{"formula": "subsurface interstitial O under the Ni-terminated δ-Ni2Si(100) surface", "case": "axes b < a < c, the most weakly bound atom of an adsorbed layer of 9.6 O atoms/nm² (5 per cell), with the others left on the surface, most stable site up to 2.15 Å deep", "xc": "BEEF-vdW on rescaled rev-vdW-DF2 geometries", "remark": "the same calculation in rev-vdW-DF2 missed its lab check on pure metals; a host atom moved far off its site; metastable, as a structure with a displaced host atom lies lower; reference state: metastable, as a structure with another adatom moved lies lower", "energy relative to O on the surface [eV]": 0.74}